DFT results

Task: estimate the r2SCAN result for the (20-21) facet of C14 Mg2Y (space group P6_3/mmc).
Answer: surface energy γ 1.0 J/m2

Task: estimate the r2SCAN result for the (-111) facet of BiSn16Cd8Be8P31 (space group P1).
Answer: surface energy γ 0.8 J/m2